{"formula": "dissociation of adsorbed MoO2Cl2 into adsorbed MoOCl2 and O on Mo(321)", "xc": "RPBE//rev-vdW-DF2", "remark": "this method puts whole depositions too far uphill", "surface reaction energy ΔE, each adsorbate in its own cell [eV]": -0.39}
{"formula": "Ir(cyclo[C(CH2)CHCHCHCH])(cod)* → Ir(cod)* + cyclo[C(CH2)CHCHCHCH]* on Ir(111)", "case": "cod: 1,5-cyclooctadiene", "xc": "RPBE//rev-vdW-DF2", "remark": "this method puts whole depositions too far uphill", "surface reaction energy ΔE, each adsorbate in its own cell [eV]": -0.85}
{"formula": "CH2CH* decomposition to C2H2* + H* on the Si termination of C49-TiSi2(021) in the a < c < b cell setting", "xc": "optB88-vdW//rev-vdW-DF2", "remark": "not checked against measurements", "surface reaction energy ΔE, each adsorbate in its own cell [eV]": 0.19}
{"formula": "surface step RuCl2* + H* ⟶ RuCl* + HCl* on RuAl(100) terminated by Al", "xc": "optB88-vdW//rev-vdW-DF2", "remark": "this method puts whole depositions too far uphill", "surface reaction energy ΔE, each adsorbate in its own cell [eV]": 1.37}
{"formula": "adsorbate-free wurtzite-type ZnO(10-10)", "case": "etch step PF3(g) → F (on 2 Zn) + PF2 (on 1 O and 1 Zn) (PF3 breaking its P-F bond), 1.34 nm² cell", "xc": "HSE06-D3(BJ)//r²SCAN+rVV10", "remark": "not checked against measurements", "E(product) − E(separated reactants) [eV]": -1.52}
{"formula": "bare ruthenium(0001)", "case": "reaction Hf(MeCp)2Me(OMe) → Hf(MeCp)2(OMe)* + Me* (Hf(MeCp)2Me(OMe) = methoxo(methyl)bis(methylcyclopentadienyl)hafnium) at a full inhibitor layer of 3-hexyne (bound by hexyne → C6H9* + ½ H2; 3.2 per nm²), 1.57 nm² cell", "xc": "rev-vdW-DF2//r²SCAN+rVV10", "remark": "not checked against measurements; a product has no bond to the surface, and might desorb", "energy of the adsorbed products relative to the separated reactants [eV]": 0.47}
{"formula": "surface reaction SiCl(CH3)3_ads → SiCl(CH3)2_ads + CH3_ads over Co(0001)", "xc": "r²SCAN+rVV10//rev-vdW-DF2", "remark": "not checked against measurements", "surface reaction energy ΔE, each adsorbate in its own cell [eV]": -0.58}
{"formula": "amorphous HfO2 surface with an OH density of 6.7 nm⁻²", "case": "reaction [C4H9S]* + HfI4 → I* + [C4H9S]HfI3 at a full inhibitor layer of butanethiol (bound by BuSH + OH* → C4H9S* + H2O; 3.3 per nm²), less one molecule per cell,, 1.19 nm² cell", "xc": "rev-vdW-DF2//r²SCAN+rVV10", "remark": "not checked against measurements; in the adsorbed product the ligand only bridges to the surface; one patch of a glass that a learned potential made", "energy of the adsorbed products relative to the separated reactants [eV]": -1.21}
{"formula": "bare tungsten(110)", "case": "reaction Mo(NtBu)2(NMe2)2 → Mo(NtBu)2(NMe2)* + NMe2* (Mo(NtBu)2(NMe2)2 = bis(tert-butylimido)bis(dimethylamido)molybdenum) at a full inhibitor layer of trimethoxy(propyl)silane (bound by Si(nPr)(OMe)3 → SiC5H13O2* + CH2O* + ½ H2; 2.0 per nm²), less one molecule per cell,, 1.48 nm² cell", "xc": "rev-vdW-DF2//r²SCAN+rVV10", "remark": "not checked against measurements; the reference layer relaxed to a lower form", "energy of the adsorbed products relative to the separated reactants [eV]": -1.35}
{"formula": "amorphous MgSiO3", "case": "reaction Si-O + H2O → Si-OH + H-O of one molecule with one Si-O bond, at one 1.62 Å bond picked as typical, with the attacked Si bonded to 4 O, and the leaving O to 2 Si at an angle of 122° to the bond", "xc": "r²SCAN+rVV10", "remark": "this method missed its lab check on reaction energies; a learned potential made the glass; other bonds change too; the search is unsure in glasses with a metal; the attacked bond doesn't fully break", "energy of the product minus that of the free molecule plus the empty glass [eV]": 0.69}
{"formula": "H/4H-SiC(0001) at a coverage of one H on every surface Si site", "case": "etch step (*C)2SiH2 + H(g) → (*C)SiH2• + *CH (H• breaking the Si-C back bond, from the C side; once the site has reacted with 1 H2), 0.98 nm² cell", "xc": "RPBE//r²SCAN+rVV10", "remark": "not checked against measurements; on the hexagonally stacked one of this polytype's two terraces; other bonds change too", "E(product) − E(separated reactants) [eV]": -0.33}
{"formula": "Si(100)-(2×1), with one H on each dimer atom, carrying the product of MoO2Br2 → MoOBr2(H)* + O* (with what it took from the surface in brackets)", "case": "reaction MoHOBr2* + H2 → MoH2Br2(OH)*, 1.18 nm² cell", "xc": "rev-vdW-DF2//r²SCAN+rVV10", "remark": "not checked against measurements", "energy of the adsorbed products relative to the separated reactants [eV]": 0.60}
{"formula": "amorphous Ta2O5 surface with an OH density of 4.7 nm⁻²", "case": "reaction [C2H5O]* + Hf(NMe2)4 → NMe2* + [C2H5O]Hf(NMe2)3 (Hf(NMe2)4 = tetrakis(dimethylamido)hafnium) at a full inhibitor layer of ethanol (bound by EtOH + OH* → C2H5O* + H2O; 4.7 per nm²), less one molecule per cell,, 1.27 nm² cell", "xc": "rev-vdW-DF2//r²SCAN+rVV10", "remark": "not checked against measurements; in the adsorbed product the ligand only bridges to the surface; one patch of a glass that a learned potential made; the slab has a lower form", "energy of the adsorbed products relative to the separated reactants [eV]": -1.42}
{"formula": "dissociation of SiFI* into SiF* and I* on Si-terminated hexagonal MoSi2(10-11)", "xc": "optB88-vdW//rev-vdW-DF2", "remark": "not checked against measurements; the surface itself rearranges", "surface reaction energy ΔE, each adsorbate in its own cell [eV]": -0.42}
{"formula": "SiH2N(CH3)2* dissociation into N(CH3)2* + SiH2* on ScSi(010) with a mixed Sc/Si termination (c < a < b)", "xc": "optB88-vdW//rev-vdW-DF2", "remark": "not checked against measurements; the program warned about an electronic state", "surface reaction energy ΔE, each adsorbate in its own cell [eV]": -0.11}
{"formula": "the reaction Rh(MeCp)* + O* → Rh* + cyclo[C(CH3)(O)CHCHCHCH]* on Rh(211)", "xc": "optB88-vdW//rev-vdW-DF2", "remark": "this method puts whole depositions too far uphill", "surface reaction energy ΔE, each adsorbate in its own cell [eV]": 1.01}
{"formula": "clean RuO2(110) surface", "case": "etch step Cl2(g) → 2 Cl (each on 1 Ru) (Cl2 breaking its Cl-Cl bond), 1.18 nm² cell", "xc": "r²SCAN+rVV10", "remark": "not checked against measurements; r2SCAN+rVV10's magnetism here may be an artefact", "E(product) − E(separated reactants) [eV]": -3.17}
{"formula": "Al(C2H5)Cl(a) → Al(C2H5)(a) + Cl(a) on NiAl(110)-Al/Ni", "xc": "optB88-vdW//rev-vdW-DF2", "remark": "this method puts whole depositions too far uphill", "surface reaction energy ΔE, each adsorbate in its own cell [eV]": 0.49}
{"formula": "the reaction CH3NC* → CH2NC* + H* on Al/Ir-terminated IrAl(110)", "xc": "RPBE//rev-vdW-DF2", "remark": "not checked against measurements", "surface reaction energy ΔE, each adsorbate in its own cell [eV]": 0.72}
{"formula": "amorphous SiO2 surface with an OH density of 4.1 nm⁻²", "case": "reaction Ru(tmm)(CO)3 → Ru(tmm)(CO)2* + CO (Ru(tmm)(CO)3 = tricarbonyl(trimethylenemethane)ruthenium) at a full inhibitor layer of tris(dimethylamino)(methyl)silane (bound by SiMe(NMe2)3 + H* → SiC5H15N2* + C2H7N; 1.4 per nm²), less one molecule per cell,, 1.45 nm² cell", "xc": "r²SCAN+rVV10", "remark": "not checked against measurements; one patch of a glass that a learned potential made; the slab has a lower form", "energy of the adsorbed products relative to the separated reactants [eV]": 0.87, "ΔE_rxn (separated reactants → separated products) [eV]": 1.01}
{"formula": "clean MgO(100) surface", "case": "ligand transfer O* + CCl4 → O-CCl3* + Cl*, which hands Cl to a top Mg atom (originally bonded to 5 O), 1.41 nm² cell", "xc": "rev-vdW-DF2//r²SCAN+rVV10", "remark": "not checked against measurements; the ligand ends on another atom", "E(product) − E(separated reactants) [eV]": -1.21}
{"formula": "clean AlN (10-10)", "case": "reaction Si (adatom) + Al (top layer) → Si (top layer) + Al (adatom) (an adatom's exchange into the top layer), 1.23 nm² cell", "xc": "RPBE//r²SCAN+rVV10", "remark": "not checked against measurements", "ΔE_rxn [eV]": 0.15}
{"formula": "Cu2O(100) with 5.6 bridging OH/nm² (model of native copper oxide)", "case": "reaction O-H* + Hf(NMe2)4 → O-Hf(NMe2)3* + HNMe2 (Hf(NMe2)4 = tetrakis(dimethylamido)hafnium) at a full inhibitor layer of bis(dimethylamino)dimethylsilane (bound by SiMe2(NMe2)2 + H* → SiC4H12N* + C2H7N; 1.4 per nm²), less one molecule per cell,, 1.43 nm² cell", "xc": "r²SCAN+rVV10", "remark": "not checked against measurements", "energy of the adsorbed products relative to the separated reactants [eV]": -2.45}
{"formula": "*AlH(CH3)2 → *Al(CH3)2 + *H on Al3Ti(110) (Al-terminated)", "xc": "rev-vdW-DF2", "remark": "this method puts whole depositions too far uphill", "surface reaction energy ΔE, each adsorbate in its own cell [eV]": 0.01}